First-principles data

According to MEAM (force field), L10 CoNi has a ΔH_mix from the Fm-3m end members Ni and Co of -15.48 meV atom⁻¹.